Simulation summary

Crystal  Symmetry  Theory  E_f [eV/atom]
CaAl2Si2-type BaMg2As2  P-3m1  r2SCAN+rVV10  -1.15
wurtz-stannite Ag2HgGeS4  Pmn21  r2SCAN+rVV10  -0.28
Ta2ZnSr3O9  P-3m1, #164  r2SCAN  -3.10
Sc3TiNi4  P4/mmm  r2SCAN  -0.44
Cu2AgPS4  Pmn21, #31  r2SCAN  -0.34
Hg5Tl2Te8  I-4m2, #119  r2SCAN+rVV10  -0.15
Cu5Zn6V6O26  P-1  r2SCAN+U  -1.83
Hg2GeO4  Pnma  HSE06  -0.84
AlLa3C  Pm-3m, #221  r2SCAN+rVV10  -0.28
AuPbO2  P-1, #2  r2SCAN  -0.72
InAg6Mg3  P21/m, #11  r2SCAN  -0.14
NbHfNa3Si3O12  Cc, #9  HSE06  -2.81
AlCuSeS  I212121, #24  r2SCAN  -0.86
Rb6Si10O23  Amm2  r2SCAN  -2.83
HoRbTe4  P4/nbm, #125  r2SCAN+U  -1.10
SnMn2S4  Pnma, #62  r2SCAN  -0.81
WLiNa3O5  P-1, #2  r2SCAN  -2.23
SnSiC2  Pna21  r2SCAN+rVV10  0.22
Ca3YMn3O15B4  Pm, #6  r2SCAN+U  -2.88
Al4ZnSr3  Pmmn, #59  r2SCAN  -0.28
Zr5Si3C  P63/mcm  r2SCAN  -0.93
TaNaN2  R-3m, #166  r2SCAN+rVV10  -1.16
AlGe2Sb  I-42d, #122  r2SCAN+rVV10  0.03
InSbTe4  P-1, #2  HSE06+D3  -0.10